Formula & Symmetry & System & Method & Remark & Result \\
\hline
B₆La(110) surface & Pm-3m, no. 221 & 8.8 Å thick film & PBEsol & - & surface energy per unit area 3.05 J/m^2 \\
TiW₇(010) surface & Cmmm, no. 65 & 6.7 Å thick film & r2SCAN & - & average DOS within approximately ±0.2 eV of the Fermi level 0.969 states/eV per atom \\
Cd2HgZnS4 & Amm2 & - & PBEsol & - & mean interatomic distance between mercury and its 4 nearest neighbouring atoms 2.521 Å \\
L12 Fe₃Ni(111) surface & - & 4.1 Å thick film & MEAM (force field) & - & surface energy per unit area 1.98 J/m^2 \\
CuNi(11-20) surface & P-6m2, no. 187 & 8.6 Å thick film & optB88-vdW & doubtful: it includes the strain energy of another functional's geometry & surface energy per unit area 2.50 J/m^2 \\
Al₆TaTi & P4/mmm, no. 123 & v_{Ta} (q = 0), 32-atom supercell, referenced to the pure elements & r2SCAN & - & formation enthalpy 1.93 eV \\
MoS₃SeTa & P3m1, no. 156 & v_{S} (q = 0) (site 3 of 3), 24-atom host supercell & vdW-DF & - & average DOS within approximately ±0.4 eV of the Fermi level 0.234 states/eV per atom \\
GeMoSi₅W₂ & Cm, no. 8 & Mo_{W} (q = 0) (next to 3 Ge and 7 Si), 27-atom host supercell & r2SCAN & - & average DOS within approximately ±0.4 eV of the Fermi level 0.110 states/eV per atom \\